{"compound": "the reaction CH3CH2I* → C2H5* + I* on Mo(110) precovered with 4.5 N(CH3)2 per nm²", "system": "1.12 nm² cell", "method": "RPBE//rev-vdW-DF2", "remark": "the layer rearranges into a higher form than its reference, and a lower one may exist; the barrier may be too low, as DFT didn't follow the whole path; any barrier to entering the layer is left out", "energy of the transition state relative to the gas-phase reactant [eV]": 0.72}
{"compound": "the reaction Ru(C6H6)(chd)* → Ru(cyclo[CCHCHCHCHCH])(chd)* + H* on Ru(10-15) precovered with 5.9 CO per nm²", "system": "1.69 nm² cell, chd: 1,3-cyclohexadiene", "method": "rev-vdW-DF2", "remark": "this method missed its lab check on clean surfaces' barriers; any barrier to entering the layer is left out", "energy of the transition state relative to the gas-phase reactant [eV]": -3.38}
{"compound": "splitting of RhCl(CO)2* into RhCl(CO)* and CO* on the (111) face of rhodium with preadsorbed aluminum at 11.9 × 10¹⁴ cm⁻²", "system": "1.01 nm² surface supercell", "method": "RPBE//rev-vdW-DF2", "remark": "the search may have missed a lower arrangement of the layer", "energy of the transition state relative to the gas-phase reactant [eV]": -2.30, "energy of the transition state less that on the clean surface, both relative to the gas [eV]": -0.64}
{"compound": "reaction Ir(MeCp)(cod)* → Ir(cyclo[CCH2CH2CHCHCH2CH2CH])(MeCp)* + H* on Ir(111) precovered with 5.6 CO per nm²", "system": "1.61 nm² cell, cod: 1,5-cyclooctadiene", "method": "optB88-vdW//rev-vdW-DF2", "remark": "the same calculation in rev-vdW-DF2 missed its lab check on clean surfaces' barriers; any barrier to entering the layer is left out", "energy of the transition state relative to the gas-phase reactant [eV]": -0.59}